[r²SCAN] Cu11Mg4O15 (space group Pm): ratio of bulk modulus to shear modulus = 1.77, compressional wave velocity = 5.77 km s⁻¹, transverse sound velocity = 3.27 km s⁻¹, mean sound velocity v_m = 3.64 km s⁻¹, Debye temperature T_D = 503 K, lower limit of lattice thermal conductivity = 1.5 W/mK
[r²SCAN] tetragonal ordered Y3In0.25Al1.75 (space group I4/mcm) (remark: metallic, and in good metals electrons carry most of the heat): ratio of bulk modulus to shear modulus = 1.45, compressional wave velocity = 5.17 km s⁻¹, transverse sound velocity = 3.10 km s⁻¹, mean sound velocity v_m = 3.43 km s⁻¹, Debye temperature T_D = 341 K, lower limit of lattice thermal conductivity = 0.71 W/mK